DFT results

Crystal & Case & Theory & Remark & Result \\
\hline
initially bare amorphous HfO2, after adsorbing 15.1 HCl per nm² & 1.20 nm² cell & r2SCAN+rVV10 & a rebuilt layer, which a real surface needn't reach; one patch of a glass that a learned potential made & shift of the vacuum level from the unmodified surface (against the potential deep in the slab) 1.09 eV \\
vacant O site with NH introduced, near the interface of amorphous SiO$_{2}$ on amorphous InGaZnO$_{4}$ & 1.2 angstroms inside the InGaZnO$_{4}$ (amorphous) from interface 2 & HISS & one site in one model; includes a wider rearrangement of the stack; a lower structure may be missing; the passivant doesn't stay bonded at the defect; not checked against measurements & binding energy (positive if bound) relative to a free NH radical (charge +2 before and after) 2.38 eV; binding energy (positive if bound) relative to a free NH radical (Fermi level at the VBM of amorphous InGaZnO4) 2.38 eV \\
amorphous InGaO_x (In/Ga = 1/5) & O atom (bonded to 4 Ga at 1.88 to 2.30 Å), quenched, defect-free, sample ID 1 & r2SCAN with semicore states & such values missed their lab check; a learned potential made the glass & quadrupole coupling C_Q of ¹⁷O -4.07 MHz \\
non-crystalline InGaZnO$_{4}$ carrying 6.9 OH per nm² of surface & O atom (bonded to C and Si, and to Ga of the surface) of intact adsorbed Si(OEt)4, areal coverage of 0.86 per square nanometer & HSE06 ΔSCF on r2SCAN+rVV10 geometries & its lab check passed, but had no case like this; one small patch, and a learned potential made the glass; the surface is metastable, as it has a lower form; partly dissociated, with a bond stretched by over 18%; a bond of the surface opens & core-level O 1s binding energy (from the vacuum level of the adsorbate-free surface, calibrated to one measured line) 536.55 eV; core-level O 1s binding-energy shift (relative to the substrate's own line) 2.01 eV \\
methylated a-SiO$_{2}$ representing SiOCH, with surface densities of 2.8 nm⁻² for Si-CH$_{3}$ and 1.4 nm⁻² for OH & reaction O-H* + HfCpCl3 → O-Hf(C5H5)Cl2* + HCl (HfCpCl3 = trichloro(cyclopentadienyl)hafnium), in-plane cell area 1.45 nm², pressure of the gas 10 Pa & transition-state theory on rev-vdW-DF2//r2SCAN+rVV10 & this method missed its lab check on sticking probabilities; one patch of a glass that a learned potential made; the slab may have a lower form & Arrhenius activation energy of the reaction from the adsorbed state (250 °C) 0.25 eV; log10 of the rate constant of the reaction from the adsorbed state in s⁻¹ (250 °C) 10.4; log10 of the reverse rate constant in s⁻¹ (250 °C) 9.1; log10 of the reaction probability per collision (250 °C) -3.3 \\
amorphous In-Ga-Zn-O (In:Ga:Zn = 1:1:2) & O atom (bonded to 1 Ga and 2 Zn at 1.84 to 1.94 Å) (the lower in coupling of 2 such), quenched, defect-free, sample ID 6 & r²SCAN & such values missed their lab check; a learned potential made the glass; the sign means little, as η is near 1 & quadrupole coupling C_Q of ¹⁷O 4.58 MHz; field-gradient asymmetry η 0.91 \\
Si(100)-(2×1) with two H atoms per dimer, one at each end & O atom (in O2S; bonded to S) of reacted SO2 (inserted into a surface Si-Si bond), areal coverage of 0.85 per square nanometer & PBEsol ΔSCF on r2SCAN+rVV10 geometries & not checked against measurements; other products may be lower & core-level O 1s binding-energy shift (relative to O bonded to S in gaseous SO2) -4.59 eV \\
clean Ge(001)-2×1 & reaction SiH4(g) → SiH3* + H* (dissociative adsorption; SiH3 goes to the Sn atom and H to the Ge atom) at the two atoms of one dimer (bare Ge and bare Sn), 2.56 nm² cell & r2SCAN+rVV10 & the saddle covers only part of the step & zero-point correction to the activation barrier (from the adsorbed state) -0.04 eV; zero-point correction to the transition-state energy (relative to the separated reactants) -0.01 eV \\
a-Si$_{3}$N$_{4}$ surface bearing 4.3 NH$_{2}$ groups and 4.3 NH groups per nm² & reaction N-H* + TiCl4 → N-TiCl3* + HCl at a full inhibitor layer of acetic acid (bound by AcOH + NH2* → C2H3O2* + NH3; 4.3 per nm²), less one molecule per cell,, in-plane cell area 1.16 nm², pressure of the gas 10 Pa & transition-state theory on HSE06-D3(BJ)//r2SCAN+rVV10 & not checked against measurements; its edge-sharing tetrahedra may be unusually reactive; one patch of a glass that a learned potential made; the slab has a lower form; with estimated vibrations & log10 of the net rate per site in s⁻¹, ignoring competing reactions (150 °C) -2.7; log10 of the net rate per site in s⁻¹, ignoring competing reactions (250 °C) 0.3; log10 of the net rate per site in s⁻¹, ignoring competing reactions (350 °C) 1.7 \\
amorphous In-Ga-Zn-O (In:Ga:Zn = 5:1:3) & O atom (neighbours Zn at 2.06 Å (which has 5 O), In at 2.09 Å (5 O), In at 2.12 Å (6 O), In at 2.46 Å (5 O)), pristine, quenched model 3, 1 eV broadening, energies calibrated against the measured ZnO peak & r2SCAN with half a core hole & not checked against measurements; a learned potential made the glass & peak cross-section of the O K-edge absorption (1st of 2 peaks) 1.02 Mb; peak cross-section of the O K-edge absorption (2nd of 2 peaks) 0.91 Mb \\
gaseous ZrO2 & name: zirconium dioxide & ωB97X-D3(BJ) & - & harmonic wavenumber (mode 1 of 3 in ascending order) 303 cm-1; harmonic wavenumber (mode 2 of 3 in ascending order) 898 cm-1; harmonic wavenumber (mode 3 of 3 in ascending order) 974 cm-1 \\
isolated neutral K–Os atom pair & lowest state found, referenced to the free atoms & scalar-relativistic Hartree-Fock & not checked against measurements; lacks spin-orbit coupling, which matters here & interaction energy (1.6 Å apart) 14.03 eV; interaction energy (1.8 Å apart) 7.441 eV; interaction energy (2 Å apart) 4.125 eV; interaction energy (2.2 Å apart) 2.407 eV; interaction energy (2.4 Å apart) 1.422 eV \\
Si–H bond scission by NH$_{2}$O⁻(aq) in the Si(OSiH$_{3}$)$_{3}$–H cluster representing the native oxide of Si & 3 added explicit waters, c(etchant) = 1 mol/L, along the associative path & ωB97M-V/SMD//B3LYP-D4 & this method missed its lab check & gas-phase electronic part of the Gibbs energy barrier at 25 °C 72.3 kJ/mol; continuum solvation part of the Gibbs energy barrier at 25 °C -17.9 kJ/mol; zero-point part of the Gibbs energy barrier at 25 °C -6.6 kJ/mol; thermal enthalpy part of the Gibbs energy barrier at 25 °C -5.0 kJ/mol; entropic (-TΔS) part of the Gibbs energy barrier at 25 °C 12.5 kJ/mol \\
amorphous In-Zn oxide (In:Zn = 1:5) & O atom (bonded to 4 Zn; 3.63 Å from the defect) at interstitial H (charge -1; as H on metal; nearest metals Zn at 1.6 Å, Zn at 1.7 Å, Zn at 2.4 Å, Zn at 2.6 Å and Zn at 3.1 Å) & LAK on r2SCAN geometries & such values missed their lab check; a learned potential made the glass; usually not the lowest form at this charge & quadrupole coupling C_Q of ¹⁷O 1.37 MHz \\
(10$\bar{1}$5)[1$\bar{2}$10] symmetric tilt grain boundary of hcp Zr & - & r²SCAN & this method missed its lab check & grain boundary energy 0.721 J/m²; excess volume per area 0.01 Å \\
Y-Nb co-doped Pbcn HfO$_{2}$ (3.12 cat.% Y, 3.12 cat.% Nb) & relaxed lattice parameters and positions (zero stress), one Hf$_{30}$YNbO$_{64}$ SQS, no configurational averaging & r²SCAN & not checked against measurements & shortest edge of the pseudocubic cell 4.914 Å; middle edge of the pseudocubic cell 5.225 Å; longest edge of the pseudocubic cell 5.741 Å \\